Calculated properties

Formula & Symmetry & Method & Remark & Result \\
\hline
hexagonal Pd$_2$In intermetallic & P6$_3$/mmc & DFT (r2SCAN) & - & density 10.84 g/cm³; mean distance to the nearest neighbour 2.685 Å; lattice constant a 4.542 Å; lattice constant c 5.619 Å; mean distance from the In site to its 3 nearest neighbours 2.622 Å \\
Ga2SeS & P-6m2 & PBE+D3(BJ) & doubtful & density 4.527 g/cm³ \\